* lead zirconium oxide (space group Pbam, #55), Li at an interstitial site: DFT (r2SCAN) Bader charge on Li for defect charge state q = +1 0.88 e
* 3R-MoS2 (space group R3m), interstitial Li: r2SCAN+rVV10 Bader charge on Li for defect charge state q = +1 0.89 e